First-principles data

elementary step Si(CH3)(CHCH2)* → SiCHCH2* + CH3* on θ-CuAl2(001) with Al termination
functional: RPBE//rev-vdW-DF2
E_TS − E_IS, with the adsorbed reactant as initial state: 1.38 eV